First-principles data

Calculations on trigonal RbGaSbH in P3m1, #156 with HLE17 yield an effective mass of electrons of 0.07 mₑ.
With SCAN, we obtain for Rb2Ga2SiGe in P-6m2 (remark: doubtful: the gap is so narrow that the bands may be inverted) an effective mass of electrons of 0.25 mₑ.
With r2SCAN, we obtain for trigonal Cs₃F₂Cl in P-3m1, #164 an effective mass of electrons of 0.43 mₑ.
With r2SCAN, we obtain for tetragonal Sr₂SF₂ in I4/mmm, #139 an effective mass of electrons of 0.76 mₑ.
Calculations on KHgBiF6 in P-6 with PBEsol (remark: doubtful) yield an effective mass of electrons of 2.34 mₑ.
Calculations on Zn2Hg2Se3Te in P3m1 with N12-SX yield an effective mass of electrons of 0.06 mₑ.
With r2SCAN, we obtain for tetragonal ordered BeSn₀.₅Si₀.₅P₂ in I-4, #82 an effective mass of electrons of 0.33 mₑ.
Calculations on orthorhombic BaGa₂Te₄ in Cccm, #66 with PBEsol yield an effective mass of electrons of 0.22 mₑ.